Mg3Zn5 (Cmmm) by r2SCAN => calculated VBM–CBM gap 0.0 eV
Sr2Pt3Ge (R-3m) by HSE06 => calculated VBM–CBM gap 0.0 eV
ScTaCoRu (P4mm) by r2SCAN => calculated VBM–CBM gap 0.0 eV
KLaSiSe4 (P21) by HSE06 => calculated VBM–CBM gap 3.0 eV
CaHfF6 (Fm-3m) by HSE06 => calculated VBM–CBM gap 9.5 eV
RbNa2AuO2 (Pnnm) by HSE06 => calculated VBM–CBM gap 3.5 eV
Na4NpO4 (C2/m) by HSE06 => calculated VBM–CBM gap 2.0 eV
La3Cd2As6 (C2/m) by r2SCAN => calculated VBM–CBM gap 0.0 eV
TlInCl4 (I41/amd) by HSE06 => calculated VBM–CBM gap 4.5 eV
Tl3Ce3HfS8 (R-3m) by HSE06 => calculated VBM–CBM gap 2.0 eV
La2GdV2N6 (I4/mmm) by HSE06 => calculated VBM–CBM gap 0.0 eV
Ca2SnMoO6 (P2_1/c) by r2SCAN => calculated VBM–CBM gap 0.4 eV